Calculated properties

With PBEsol, we obtain for the band of the Si-H stretch of SiH bonded to three Si (the lower in wavenumber of 2 such; 2 modes per cell) at the reacting site after the step Si-H* + Hf(NEtMe)4 → Si-Hf(NEtMe)3* + HNEtMe on Si(111), with one H on each top Si atom (1.2 nm² cell) (remark: the product may have lower forms) an ω_harm (intensity-weighted mean) of 2064 cm⁻¹.
With PBEsol, we obtain for the band of the symmetric Si-H stretch of SiH3 bonded to Ge (one mode per cell) at the reacting site before the step SiH3* → SiH* + H2(g) (at two bonded surface atoms (Ge-SiH3 and Ge-H)) on otherwise H-terminated Ge(110) (cell area 1.4 nm²) a ν̃_harm of 2124 cm⁻¹.
Calculations on the band of the antisymmetric Si-O stretch of OH bonded to Si (mixed with the bend of OH bonded to Si; motion of the slab's own bonds; one mode per cell) at the reacting site after the step O-H* + SiMe3Cl → O-SiMe3* + HCl on amorphous SiO2 with 4.1 OH per nm² (1.5 nm² cell) with PBEsol (remark: such values missed their lab check in r2SCAN+rVV10; one small patch, and a learned potential made the glass; the product may have lower forms) yield a ν̃_harm of 1033 cm⁻¹.
Calculations on the band of the C-H stretch of CH bonded to two C and Hf (5 modes per cell) at the reacting site after the step N-H* + HfCp(NMe2)3 → N-Hf(C5H5)(NMe2)2* + HNMe2 on β-Si₃N₄(0001) functionalized with NH₂ at 6.0/nm² and NH at 6.0/nm² (cell area 1.5 nm²) with PBEsol (remark: such values missed their lab check in r2SCAN+rVV10; the product may have lower forms) yield an ω_harm (intensity-weighted mean) of 3142 cm⁻¹.